Calculated properties

crystal & space group & method & volume [Å³ per atom] \\
\hline
Ni3PtAs8 & #148 & SevenNet-l3i5 (machine-learned potential) & 16.8 \\